ZnO (P63mc), basal 90° Shockley partial, Burgers vector 1/3⟨1-100⟩, line along ⟨11-20⟩, glide plane (0001), lowest core structure found, dipole array with cores 15 Å apart / DFT (r2SCAN) (remark: not checked against measurements; the cell has little or no gap, so it may not be converged) / smallest Zn-O bond distance at the Zn core: 1.87 Å / max. Zn-O bond length, Zn core: 2.12 Å